At the r2SCAN + transition-state theory with r2SCAN vibrations level, CaSi2 in R-3m (stoichiometric crystal) (remark: this method missed its lab check on diffusion in compounds; a lower path may exist) shows an Ea of Ca net-transport diffusivity (not tracer) at 300 °C, ⊥ c of 2.21 eV, a common logarithm of the basal-plane net-transport diffusivity (not the tracer value) of calcium in cm²/s at 100 °C of -30.3, a common logarithm of the basal-plane net-transport diffusivity (not the tracer value) of calcium in cm²/s at 300 °C of -19.9, a common logarithm of the basal-plane net-transport diffusivity (not the tracer value) of calcium in cm²/s at 400 °C of -17.0, an in-plane (basal) D0 for net mass transport of Ca, non-tracer of 0.3 cm²/s and a ΔV* for Ca diffusion ⊥ c (net transport, not tracer) of 0.88 atomic volumes.